First-principles data

Co5Ga4Al [P4/mmm], (110) facet, 8.0 Å film by DFT-HSE06 => density of states within about 0.2 eV of the Fermi level 0.383 states/eV per atom
YAlN2 [Pna2_1], (010) facet, 10.5 Å film by sX-LDA => ionization potential 4.6 eV
Sc6PTe3Se2 [C2/m], neutral Te-site vacancy (V_Te) (site 1 of 2), 36-atom cell, from the pure elements by BLYP (remark: doubtful: it includes the strain energy of another functional's geometry) => formation energy 3.1 eV
LiTi3O6 [R3] by PBEsol+DMFT => largest lasting moment of a d shell in the paramagnet 0.224 μB, largest instantaneous moment of a d shell 1.225 μB
Ag2CuSiS4 [I-4], substitutional In impurity at the Si site (In_Si), 1 in 4 by DFT-HSE06 => density of states within about 0.4 eV of the Fermi level 0.508 states/eV per atom
In3GaAl4As8 [Pm], substitutional B impurity at the Al site (B_Al) (site 2 of 4), 6.25% B by DFT-HSE06 => lattice constant a 8.212 Å, lattice constant b 4.104 Å, lattice constant c 12.32 Å, mean distance from the doped site to its 4 nearest neighbours 2.175 Å, change in volume per atom -1.518 %
NbW7 [P4/mmm] by optB86b-vdW => density of states within about 0.4 eV of the Fermi level 0.419 states/eV per atom
TiCu2 [Cmcm], (100) facet, 15.7 Å film by HISS (remark: doubtful: it includes the strain energy of another functional's geometry) => surface energy 2.4 J/m²
NbW3S4Te4 [Pm], substitutional Fe impurity at the W site (Fe_W) (next to 1 S), 1 in 6 by rVV10 => density of states within about 0.4 eV of the Fermi level 0.376 states/eV per atom, spin polarisation near the Fermi level 1.03 %, net spin moment of the cell 0.771 μB, largest spin moment on one atom 0.749 μB
chalcopyrite ZnSiAs2 [I-42d], Co substituting for Si, 1 in 10 by DFT-PBEsol => calculated widest gap near the Fermi level 0.399 eV, calculated gap between filled and empty levels 0.000 eV [measured: undoped ZnSiAs2 (chalcopyrite, I-42d): band gap = 1.7 eV (300 K, direct)]
Ru2B3 [P6_3/mmc] by DFT-r2SCAN => lattice constant a 2.909 Å, lattice constant c 12.78 Å [measured: a = 2.905, c = 12.81 Å (hexagonal)]
CoNi2Cu3 [Pm] by DFT-PBEsol => volume 11 Å³ per atom